Q: What does r²SCAN give for cubic Ga1 Ni2 O4 (space group Fd-3m, No. 227)?
A: The maximum magnetic moment on an individual atom is 1.34 μ_B, the magnetisation μ$_{0M}$ is 0.51 T, the absolute DOS spin polarization at E$_{F}$ is 100 % and the energy of the lowest non-ferromagnetic order relative to the ferromagnetic state is 10 meV per magnetic atom.

Q: What does r²SCAN give for CoTeO4 (space group P21/c)?
A: The maximum magnetic moment on an individual atom is 2.57 μ_B, the magnetisation μ$_{0M}$ is 0.00 T and the energy of the lowest non-ferromagnetic order relative to the ferromagnetic state is -23 meV per magnetic atom.

Q: What does r2SCAN+U+rVV10 give for VSCl (space group C2/m)?
A: The maximum magnetic moment on an individual atom is 1.79 μ_B, the magnetisation μ$_{0M}$ is 0.39 T and the energy of the lowest non-ferromagnetic order relative to the ferromagnetic state is 3 meV per magnetic atom.

Task: estimate the r²SCAN result for tetragonal Al1 Mg4 Sc3 (space group I4/mmm, No. 139) (remark: the magnetic order is undecided).
Answer: maximum magnetic moment on an individual atom 0.36 μ_B, magnetisation μ$_{0M}$ 0.00 T, absolute DOS spin polarization at E$_{F}$ 0.00 % and energy of the lowest non-ferromagnetic order relative to the ferromagnetic state -3 meV per magnetic atom

Q: What does r²SCAN give for hexagonal Al1 Gd1 Ni1 (space group P-62m, No. 189) (remark: the magnetic order is undecided)?
A: The maximum magnetic moment on an individual atom is 7.11 μ_B, the magnetisation μ$_{0M}$ is 1.56 T, the absolute DOS spin polarization at E$_{F}$ is 5 % and the energy of the lowest non-ferromagnetic order relative to the ferromagnetic state is 0.0 meV per magnetic atom.

Q: What does r²SCAN give for orthorhombic Fe7 Ni5 (space group Cmmm, No. 65)?
A: The maximum magnetic moment on an individual atom is 3.02 μ_B, the magnetisation μ$_{0M}$ is 2.03 T, the absolute DOS spin polarization at E$_{F}$ is 60 % and the energy of the lowest non-ferromagnetic order relative to the ferromagnetic state is 45 meV per magnetic atom.

Q: What does r²SCAN give for cubic Ca6 Mo1 O8 (space group Fm-3m, No. 225)?
A: The maximum magnetic moment on an individual atom is 1.06 μ_B and the magnetisation μ$_{0M}$ is 0.00 T.

Q: What does HSE06 give for Bi6ZrO12 (space group R-3)?
A: The maximum magnetic moment on an individual atom is 0.17 μ_B and the magnetisation μ$_{0M}$ is 0.08 T.

Q: What does r²SCAN give for monoclinic Hf1 O4 V1 (space group C2/m, No. 12) (remark: the magnetic order is undecided)?
A: The maximum magnetic moment on an individual atom is 0.72 μ_B, the magnetisation μ$_{0M}$ is 0.00 T and the energy of the lowest non-ferromagnetic order relative to the ferromagnetic state is 0.0 meV per magnetic atom.

Q: What does r²SCAN give for tetragonal Ag1 Fe1 (space group P4/mmm, No. 123)?
A: The maximum magnetic moment on an individual atom is 3.17 μ_B, the magnetisation μ$_{0M}$ is 1.19 T, the absolute DOS spin polarization at E$_{F}$ is 52 % and the energy of the lowest non-ferromagnetic order relative to the ferromagnetic state is 47 meV per magnetic atom.

Q: What does r²SCAN give for rhombohedral Bi1 C3 Ti4 (space group R-3m, No. 166) (remark: the magnetic order is undecided)?
A: The maximum magnetic moment on an individual atom is 0.26 μ_B, the magnetisation μ$_{0M}$ is 0.00 T, the absolute DOS spin polarization at E$_{F}$ is 0.00 % and the energy of the lowest non-ferromagnetic order relative to the ferromagnetic state is -1 meV per magnetic atom.

Q: What does r²SCAN give for orthorhombic In1 Ti6 Zn5 (space group Immm, No. 71) (remark: the magnetic order is undecided)?
A: The maximum magnetic moment on an individual atom is 0.81 μ_B, the magnetisation μ$_{0M}$ is 0.36 T, the absolute DOS spin polarization at E$_{F}$ is 9 % and the energy of the lowest non-ferromagnetic order relative to the ferromagnetic state is 1 meV per magnetic atom.

Task: estimate the r²SCAN result for BiMoO4 (space group P21/c).
Answer: maximum magnetic moment on an individual atom 0.43 μ_B, magnetisation μ$_{0M}$ 0.14 T and energy of the lowest non-ferromagnetic order relative to the ferromagnetic state 1 meV per magnetic atom

Q: What does r2SCAN+rVV10 give for Ni2MnTe3 (space group P63/mmc)?
A: The maximum magnetic moment on an individual atom is 4.18 μ_B, the magnetisation μ$_{0M}$ is 0.00 T, the absolute DOS spin polarization at E$_{F}$ is 0.00 % and the energy of the lowest non-ferromagnetic order relative to the ferromagnetic state is -45 meV per magnetic atom.

Q: What does r²SCAN give for triclinic In2 N1 Sr6 (space group P-1, No. 2)?
A: The maximum magnetic moment on an individual atom is 0.20 μ_B, the magnetisation μ$_{0M}$ is 0.00 T, the absolute DOS spin polarization at E$_{F}$ is 0.00 % and the energy of the lowest non-ferromagnetic order relative to the ferromagnetic state is -30 meV per magnetic atom.

Q: What does r2SCAN+U give for βI-Li$_{2}$CoSiO$_{4}$?
A: The maximum magnetic moment on an individual atom is 2.50 μ_B, the magnetisation μ$_{0M}$ is 0.00 T and the energy of the lowest non-ferromagnetic order relative to the ferromagnetic state is -5 meV per magnetic atom.